formula & symmetry & case & functional & remark & total magnetic moment per cell [μB] & largest on-site spin moment [μB] \\
\hline
orthorhombic ScBiO4 & Cmmm & Cd atom occupying a Sc lattice site (Cd_Sc), substitution level 1/4 & DFT-PBEsol & doubtful: the moment doesn't fit the electron count, so bands are partly filled on this k-mesh & 0.633 & 0.076 \\